Calculated properties

1. Pd₃SrSi (P4/nmm): r²SCAN bulk modulus 106 GPa